Calculated properties

rhombohedral Li9N2P [R-3m] | GGA-PBEsol (remark: doubtful: the cell and its end members may not have kept one structure) | energy of mixing from Li3N and Li3P in the P6/mmm structure 57.36 meV/atom